Simulation summary

Compound; System; Functional; Remark; Result
OH-covered Si-terminated MnP-type RhSi(011) (cell setting b < a < c); cell cross-section 1.58 nm^2; RPBE//rev-vdW-DF2; "not checked against measurements; the surface itself rearranges; at best metastable in rev-vdW-DF2; lies above a mixture of thinner and denser layers in rev-vdW-DF2"; adsorbate formation energy averaged over the layer, 13.3 nm⁻², with chemical potentials set by H2O(g) and H2(g) -0.17 eV
atomic chlorine overlayer on the silicon-terminated (021) face of C49-TiSi2 (unit cell with a < c < b); cell cross-section 1.36 nm^2; r²SCAN+rVV10//rev-vdW-DF2; "not checked against measurements; the surface itself rearranges; may be far too high, as forms that rebuild the surface were set aside"; adlayer formation energy per adsorbate at 12.5/nm², with gas-phase Cl2 as the reference state -1.83 eV
Ni(111) slab with an Al(CH3) adsorbate layer; cell cross-section 0.85 nm^2; RPBE//rev-vdW-DF2; not checked against measurements; "average formation energy per adsorbate with respect to solid Al, CH4 gas and H2 gas, 1.2 adsorbates/nm² -0.53 eV; average formation energy per adsorbate with respect to solid Al, CH4 gas and H2 gas, 3.5 adsorbates/nm² -0.52 eV; average formation energy per adsorbate with respect to solid Al, CH4 gas and H2 gas, 4.7 adsorbates/nm² -0.50 eV; average formation energy per adsorbate with respect to solid Al, CH4 gas and H2 gas, 5.9 adsorbates/nm² -0.48 eV; average formation energy per adsorbate with respect to solid Al, CH4 gas and H2 gas, 7.1 adsorbates/nm² -0.42 eV; average formation energy per adsorbate with respect to solid Al, CH4 gas and H2 gas, 8.3 adsorbates/nm² -0.31 eV"
adsorbed layer of N(CH3)2 on Al-terminated Al3Ta(110); cell cross-section 1.4 nm^2; rev-vdW-DF2; "not checked against measurements; the surface itself rearranges; at best metastable in rev-vdW-DF2; a forced packing, past saturation; may be far too high, as forms that rebuild the surface were set aside"; mean energy of formation per adspecies at a surface density of 7.2 nm⁻², relative to CH4(g), NH3(g) and H2(g) 2.08 eV
adlayer of dmap on Al/Ni-terminated NiAl(110); 0.94 nm² cell, dmap: 1-dimethylamino-2-propoxide; RPBE//rev-vdW-DF2; "not checked against measurements; the surface itself rearranges; a forced packing, past saturation"; average formation energy per adsorbate at a coverage of 5.3 nm⁻², relative to gas-phase CH4, H2O, NH3 and H2 7.35 eV
atomic C overlayer on the Si-terminated (112) plane of MoSi2 with tetragonal crystal structure; cell cross-section 1.24 nm^2; rev-vdW-DF2; "not checked against measurements; the surface itself rearranges; may be far too high, as forms that rebuild the surface were set aside"; "adsorbate formation energy averaged over the layer, 7.3 nm⁻², with chemical potentials set by CH4(g) and H2(g) 2.34 eV; adsorbate formation energy averaged over the layer, 8.9 nm⁻², with chemical potentials set by CH4(g) and H2(g) 2.38 eV"
atomic Br adlayer on the Sc/Si-terminated ScSi(010) surface (c < a < b); cell cross-section 1.16 nm^2; RPBE//rev-vdW-DF2; "not checked against measurements; at best metastable in rev-vdW-DF2; the program warned about an electronic state"; adlayer formation energy per adsorbate at 9.5/nm², with gas-phase Br2 as the reference state -1.57 eV
C5H4Me adsorbate layer on the (211) facet of Ir; cell cross-section 1.82 nm^2; RPBE//rev-vdW-DF2; "not checked against measurements; a forced packing, past saturation"; "adsorbate formation energy averaged over the layer, 3.8 nm⁻², with chemical potentials set by CH4(g) and H2(g) 7.27 eV; adsorbate formation energy averaged over the layer, 4.4 nm⁻², with chemical potentials set by CH4(g) and H2(g) 8.17 eV"
an adlayer of CN on Al-terminated Al3Ti(110); 1.4 nm² cell; RPBE//rev-vdW-DF2; "not checked against measurements; the surface itself rearranges"; "mean energy of formation per adspecies at a surface density of 2.9 nm⁻², relative to CH4(g), NH3(g) and H2(g) 2.61 eV; mean energy of formation per adspecies at a surface density of 4.3 nm⁻², relative to CH4(g), NH3(g) and H2(g) 2.57 eV"
Cl-covered CoSi2(110) surface with Co/Si termination (atomic Cl adlayer); cell cross-section 1.21 nm^2; RPBE//rev-vdW-DF2; not checked against measurements; "adlayer formation energy per adsorbate at 10.7/nm², with gas-phase Cl2 as the reference state -1.17 eV; adlayer formation energy per adsorbate at 13.2/nm², with gas-phase Cl2 as the reference state -0.69 eV"
H-covered Al3Sc(111) surface with Al/Sc termination (atomic H adlayer); cell cross-section 1.16 nm^2; rev-vdW-DF2; not checked against measurements; "adlayer formation energy per adsorbate at 0.9/nm², with gas-phase H2 as the reference state -0.43 eV; adlayer formation energy per adsorbate at 3.4/nm², with gas-phase H2 as the reference state -0.40 eV; adlayer formation energy per adsorbate at 6.9/nm², with gas-phase H2 as the reference state -0.34 eV; adlayer formation energy per adsorbate at 10.3/nm², with gas-phase H2 as the reference state -0.27 eV; adlayer formation energy per adsorbate at 13.8/nm², with gas-phase H2 as the reference state -0.22 eV; adlayer formation energy per adsorbate at 17.2/nm², with gas-phase H2 as the reference state -0.11 eV"
an adlayer of NH on Si-terminated Mo5Si3(110); 1.01 nm² cell; r²SCAN+rVV10//rev-vdW-DF2; "not checked against measurements; the surface itself rearranges; at best metastable in rev-vdW-DF2; lies above a mixture of thinner and denser layers in rev-vdW-DF2"; adsorbate formation energy averaged over the layer, 17.9 nm⁻², with chemical potentials set by NH3(g) and H2(g) 0.04 eV